Computed values

| Compound | Symmetry | System | Theory | Remark | Coefficient of ln(R/r<sub>c</sub>) in the elastic energy per unit length [eV/Å] | Dislocation excess volume per unit length [Å³/Å] |
|---|---|---|---|---|---|---|
| indium monophosphide | F-43m, cubic | undissociated screw dislocation, 1/2⟨110⟩ dislocation, line along ⟨110⟩, most stable core structure found, dipole array with a core–core distance of 20 Å | DFT-r2SCAN | not checked against measurements | 0.277 | 2.3 |